With ωB97M-V/SMD//B3LYP-D4, we obtain for the breaking of the Zr-O bond by aqueous F⁻ in zirconium silicate modeled as the cluster Zr(OSiH3)2(OH)-OSiH3 (3 further explicit waters, etchant at 1 mol/L, a path on which the metal first binds the new group) (remark: this method missed its lab check; the change with temperature is unreliable; the metal has fewer neighbors than in many solids, so may react far more easily than its film; the metal may hold too few waters; ωB97M-V's barriers on metals are below measured ones; forms with a further bridge, which can be much lower, were left out) a free energy of activation ΔG_act (80 °C, max. rise from reactants or any prior minimum) of 54.1 kJ mol⁻¹ and a decadic logarithm of the Eyring–Polanyi rate per bond in s⁻¹ at 80 °C with etchant at 1 mol dm⁻³ of 4.9. Calculations on the N–vacancy complex (N_O–V_Zn) in InGaZnO4 (IGZO) (space group P2/m, monoclinic) (with its cations ordered, on the O site with 2 Ga + 2 Zn neighbours at a mean 1.99 Å, net spin 1 μB at charge +2 and 2 μB at charge +1, in a metastable form at charge +2) with HISS (remark: the same atoms are lower as another defect; this method missed its lab check) yield a (+2/+1) level relative to the valence band maximum of 1.76 eV and a (+2/+1) level's depth below the conduction band minimum of 2.28 eV. Calculations on the etch step (*Ge)GeH3 → *GeH + GeH2(g) (GeH2 leaving; once the site has reacted with 2 H2) on Ge(110), with one H on each top Ge atom (1.36 nm² cell) with rev-vdW-DF2//r²SCAN+rVV10 (remark: r2SCAN+rVV10 missed its lab check on desorption; may include the relief of strain in an etched pit) yield a ΔE_rxn (to separated products) of 1.40 eV. Calculations on Cl on O's site next to Zr on Al's site in α-Al2O3 (space group R-3c) (in its lowest form at each charge) with DD-r²SCAN (remark: the supercell may bias an open shell's anisotropy; not checked against measurements) yield a strain derivative of the defect formation energy, dE_f/dε, for biaxial tension in the (001) plane, q = +1, EF at the VBM of -590 meV/%, a dE_f/dε for uniaxial stress ∥ [100] (ε > 0 in tension, q = +1, EF = E_VBM, min. over orientations) of -236 meV/% and a formation energy change per unit tensile strain under [100] uniaxial stress, highest value over orientations, q = +1, EF at the valence band maximum of -188 meV/%. With r²SCAN ΔSCF on r²SCAN+rVV10 geometries, we obtain for an F atom (bonded to Si; F-Si 1.63 Å) of intact adsorbed SiF4 on clean m-ZrO2(-111) (coverage 0.75 per nm²) (remark: its lab check passed, but had no case like this; at best metastable, as a reacted form is lower) a BE(F 1s) relative to E_vac of the surface prior to adsorption (single-line experimental calibration) of 690.50 eV. Calculations on the reaction Sc(Me-amd)3* → Sc(CH3NC(CH3)NCH2)(Me-amd)2* + H* on Al/Sc-terminated Al3Sc(111) precovered with 2.0 Me-amd per nm² (2.03 nm² cell, Me-amd: N,N'-dimethylacetamidinate) with r²SCAN+rVV10//rev-vdW-DF2 (remark: the same calculation in rev-vdW-DF2 missed its lab check on clean surfaces' barriers; the layer rearranges into a higher form than its reference, and a lower one may exist; any barrier to entering the layer is left out) yield a transition-state energy referenced to the vapour-phase reactant of 0.35 eV. With DFT-r2SCAN, we obtain for substitutional Au on the Si site at the 90° Shockley partial dislocation in Si (silicon) (space group Fd-3m, cubic) (Burgers vector 1/6⟨112⟩, line along ⟨110⟩, glide plane (111), core structure: glide set, with the single-period reconstruction, one defect per 15.4 Å of line) (remark: this method missed its lab check) a segregation energy to the dislocation with EF at VBM + 0.08 eV, sign chosen so that positive means attraction of 1.46 eV and a segregation energy to the dislocation with EF at VBM + 0.59 eV, sign chosen so that positive means attraction of 1.60 eV. Calculations on interstitial H near the interface of HfO2 on Ge(001) (7.0 Å into the Ge from interface 1, the upper (001) face of Ge against HfO2, bonded to 2 Ge at charge +1, bonded to 1 Ge at charge -1) with TASK (remark: one site in one model; a metastable level in HSE06; the same calculation in HSE06 missed its lab check) yield a thermodynamic transition level ε(+1/0) relative to the Ge valence band maximum of 0.46 eV and a thermodynamic transition level ε(0/-1) relative to the Ge valence band maximum of 0.24 eV. With r²SCAN+rVV10, we obtain for the (10-10) surface of C (space group P63/mmc) (graphitic structure, 17.0 Å slab, relaxed in the 1×1 cell, a cut that shares one atomic plane's atoms between the two sides, for the C atom 1.92 Å below the outermost atom) (remark: may depend on the slab's thickness; the clean faces are a reconstruction, which may need heat to form) an outward displacement from the ideal bulk position of -0.01 angstrom, an in-plane shift Δr∥ from the bulk lattice site of 0.21 angstrom, a net Bader charge of 0.06 e and a nearest-neighbour C-C distance of 1.419 angstrom. With B3LYP-D4/C-PCM, we obtain for the third transition state in the aqueous cleavage of the Si-O bond of Si(OSi(OH)3)F2-OSi(OH)3 (a cluster model of SiO2) by water (helped by H3PO4) (3 further explicit waters, etchant at 1 mol/L, associative path; at this point: H transfer) a Si–O(leaving group) distance of 1.847 angstrom and an imaginary-mode frequency νi (magnitude) of 622 cm-1. With r²SCAN ΔSCF on r²SCAN+rVV10 geometries, we obtain for a C atom (bonded to H and 2 C; one of 3 alike) of intact adsorbed pyridine on bare zinc-blende ZnS(110) (coverage 0.82 per nm²) (remark: its lab check passed, but had no case like this; less sure, as electrons probably drifted into a level that the hole pulls down) a BE(C 1s) relative to E_vac of the surface prior to adsorption (single-line experimental calibration) of 290.81 eV. Calculations on tungsten-doped anatase TiO2 (I41/amd), 3.12% Ti-site substitution, 9.1×10²⁰ cm⁻³ (periodic array of neutral dopants, at the undoped r2SCAN lattice, no spin-orbit coupling) with DFT-r2SCAN (remark: the same calculation in HSE06 missed its lab check; the Fermi level is uncertain) yield an EF − EV of 3.073 eV. Calculations on cleavage of AlH3F* into AlH2F* + H* on a D0₂₃ ZrAl3(110) slab terminated by Al with optB88-vdW//rev-vdW-DF2 (remark: the same calculation in rev-vdW-DF2 missed its lab check; the saddle is mainly another motion than the bond's breaking) yield an activation energy from the adsorbed reactant of 0.09 eV. Calculations on the reaction Hf(OCH3)2* + F* + CH3OH(g) → Hf(OCH3)3* + HF(g) at the added Hf atom (originally bonded to 6 F) on HfF4 (100) with one HfF4 unit added (1.52 nm² cell) with ωB97M-V//r²SCAN+rVV10 (remark: not checked against measurements) yield a reaction energy for uptake of the ligand of 0.23 eV. With r²SCAN+rVV10, we obtain for the band of the antisymmetric C-H stretch of CH2 bonded to C and Ir (one mode per cell) at the reacting site after the step Pt(MeCp)Me3 → C9H15Pt* + H* (Pt(MeCp)Me3 dissociates at a C-H bond of the ring's methyl) on Ir(111)-(2×2)-O (fcc hollow, 1/4 ML) (1.0 nm² cell) (remark: the product may have lower forms) an average length of the stretching bonds of 1.092 angstrom and a bond-parallel Cartesian force constant k∥ between the two bonded atoms of 30.3 eV/Å². Calculations on SiH3CH3* → SiH2CH3* + H* on Si-terminated Mo3Si(110) with 17.7 Si/nm² preadsorbed (1.35 nm² cell) with r²SCAN+rVV10//rev-vdW-DF2 (remark: the same calculation in rev-vdW-DF2 missed its lab check on clean surfaces' barriers; the search may have missed a lower arrangement of the layer; it binds differently on the clean surface) yield a ΔEa,app (covered − clean), with gas-phase reference states of 1.58 eV. With rev-vdW-DF2, we obtain for CO on F-precovered Ru(0001) (11.8 F/nm²) (1.02 nm² cell) (remark: this method missed its lab check on clean surfaces) an adsorption energy E_ads (negative = bound) of -1.46 eV and a coverage-induced change in adsorption energy from the clean surface (positive if weaker) of 0.57 eV. Calculations on HfO2 in the tetragonal P42/nmc phase with 12.5% cerium substitution on the cation sublattice (clamped to the polar phase's (001) plane at 0% biaxial strain, in its own lowest orientation, one quasi-random Hf28Ce4O64 cell) with HSE06 on r²SCAN+rVV10 geometries (remark: not checked against measurements; the tetragonal cell is distorted, and is tetragonal only on average) yield a HOMO offset relative to the polar Pca2_1 film, with levels aligned at the anions of -0.11 eV and a conduction-band offset relative to the polar Pca21 film (anion-aligned) of -0.09 eV. With r²SCAN+rVV10, we obtain for the reaction O-H* + Fe(iPr-amd)2 → O-Fe(iPr-amd)* + HiPr-amd (first ligand exchange; iPr-amd = N,N'-diisopropylacetamidinato) on α-cristobalite SiO2(101) with single silanols (one OH per surface Si) at 4.9 per nm² (1.63 nm² cell) (remark: not checked against measurements) an E_ads before reaction (negative = bound) of -1.30 eV, an energy of reaction between isolated reactants and isolated products of -0.58 eV, a reaction energy at the most stable site found, from separated reactants to separated products of -0.72 eV, an energy of reaction from isolated reactants to adsorbed products, before any product desorbs of -2.10 eV and a product desorption energy of 1.52 eV. With harmonic transition-state theory on rev-vdW-DF2, we obtain for the surface reaction of adsorbed SiH4 with adsorbed F, giving adsorbed SiH3 and HF, on Si-terminated tetragonal WSi2(112) carrying 16.9 pre-adsorbed F per nm² (1.24 nm² cell) (remark: this method missed its lab check on clean surfaces' barriers; the surface itself rearranges; the layer rearranges into a higher form than its reference, and a lower one may exist; the layer has a lower arrangement that the search missed; may include a further rebuilding of the surface) a log10 of the reverse reaction rate per site in s⁻¹ at unit coverages and 300 °C of -0.4. Calculations on an I atom (in H2ISi; bonded to Si, and to La of the surface) of reacted SiH2I2 (split into H2ISi (on La and O) and I (on La)) on adsorbate-free hexagonal La2O3(0001) (coverage 0.83 per nm²) with r²SCAN ΔSCF on r²SCAN+rVV10 geometries (remark: not checked against measurements; other products may be lower) yield an initial-state contribution to the I 3d5/2 core-level shift relative to I bonded to Si in gas-phase SiH2I2 of -0.49 eV. With harmonic transition-state theory on RPBE//rev-vdW-DF2, we obtain for Al(acac)(CH3)2(ads) → Al(acac)(CH3)(ads) + CH3(ads) on Pt(111) (acac: acetylacetonate) (remark: a bond is so stretched that an adsorbate may be little more than its pieces; the reactant is unbound in this method, so this means little) a log10(kf/s⁻¹) at 200 °C of 11.8, a log10(kf/s⁻¹) at 300 °C of 12.2 and a log10(kf/s⁻¹) at 400 °C of 12.4. With B3LYP-D4/C-PCM, we obtain for the first transition state in the aqueous oxidation of the Ge-Ge bond of Ge(OH)2F-GeH3 (a cluster model of germanium) by peracetic acid (3 further explicit waters, etchant at 1 mol/L, multistep oxidation; at this point: Ge-O forms and 2 H transfers) a Ge–Ge(leaving group) distance of 2.438 angstrom, an imaginary-mode frequency νi (magnitude) of 271 cm-1, a d(Ge–O) of the forming bond of 2.282 angstrom and an angle θ between the incipient bond and the bond to the leaving group (LG) of 82 deg. Calculations on an O atom (bonded to 3 Al at 1.80 to 1.85 Å; 4.0 Å from the defect's centre; 2.8 Å into the amorphous Al2O3 from the interface) at an O vacancy (charge +2; 0.5 Å into the amorphous Al2O3 from the interface) in a stack of a-ZrO2 on a-Al2O3 with PBEsol ΔSCF on HSE06 geometries (remark: atoms' shifts narrowly missed their lab check; one small model of the interface; includes a wider rearrangement of the stack; not converged with the cell's size) yield a ΔEB(O 1s) relative to the same atom in the defect-free system of 0.60 eV and an initial-state contribution to the O 1s core-level shift relative to the same atom without the defect of 0.85 eV.